According to r2SCAN+rVV10, KTlAl2Se4 (I422) has a magnetic moment of 0.00 μB per atom.